Computed values

Formula & Space group & Method & Volume [Å³ per atom] \\
\hline
ZrNiCuSi2 & I-4m2 & SevenNet-l3i5 (machine-learned potential) & 14.2 \\